rhombohedral BiAuLi3 (R3m, no. 160)
functional: r2SCAN
mass density: 7.57 g cm⁻³
energy relative to the most stable decomposition products: 110 meV atom⁻¹
cohesive energy per atom: 2.53 eV atom⁻¹
electronic density of states at the Fermi level N(EF): 0.29 per eV per atom

trigonal Ir2AlO6 (P321, no. 150)
functional: r2SCAN
mass density: 9.49 g cm⁻³
energy relative to the most stable decomposition products: 56 meV atom⁻¹
cohesive energy per atom: 5.39 eV atom⁻¹
electronic density of states at the Fermi level N(EF): 0.44 per eV per atom

orthorhombic TiMnSr3O7 (Cmcm, no. 63)
functional: r2SCAN
mass density: 5.32 g cm⁻³
energy relative to the most stable decomposition products: -7 meV atom⁻¹
cohesive energy per atom: 5.83 eV atom⁻¹

orthorhombic LaO3 (Cmcm, no. 63)
functional: r2SCAN
mass density: 5.76 g cm⁻³
energy relative to the most stable decomposition products: 59 meV atom⁻¹
cohesive energy per atom: 5.42 eV atom⁻¹